Formula, Space group, System, Theory, Remark, Lattice thermal conductivity at 300 K with a boundary scattering length of 20 nm [W/mK], Lattice thermal conductivity at 300 K with a boundary scattering length of 100 nm [W/mK], Lattice thermal conductivity at 300 K with a boundary scattering length of 1000 nm [W/mK]
4H-SiC, P63mc, "Fe on C's site, 4H polytype, quasi-cubic (k) C site, charge +1, 1 unpaired electron, Fe relaxed off the site, like an interstitial beside a vacancy, no free-carrier scattering, 1e20 defects/cm³, averaged over directions", r2SCAN + T-matrix and Boltzmann transport, this method missed its lab check on dopants that give free carriers; the defect's scattering is probably a little low; leaves out scattering by the defect's spin or reorientation; may not be converged in the phonon mesh, 22.0, 40.9, 64.6